DFT-r2SCAN gives WCoIr₂ (space group No. 63) a bulk modulus of 318 GPa.

r2SCAN+rVV10 gives La₂YP₂ (space group No. 127) a reflectance (450 nm) of 40 %, a reflectance (550 nm) of 35 %, a reflectance (633 nm) of 30 % and a reflectance (650 nm) of 28 %.